First-principles data

Formula  Symmetry  Method  Formation energy [eV/atom]
Tl2CeP2S7  P21/c, monoclinic  r²SCAN+rVV10, corrected for spin-orbit coupling  -0.87